DFT results

the Co5V (1 0 0) surface (Cmmm) (8.7 Å thick layer) was studied in LDA (remark: doubtful: it includes the strain energy of another functional's geometry), where its surface energy γ equals 3.41 J m⁻².

Va_{Si} (q = 0) (next to 3 Rh, 1 Si and 5 Y) in RhY2Si2 (C2/m) (supercell size: 30 atoms) was studied in HSE06, where its density of states N(E) averaged over approximately EF ± 0.4 eV equals 0.437 states/eV per atom.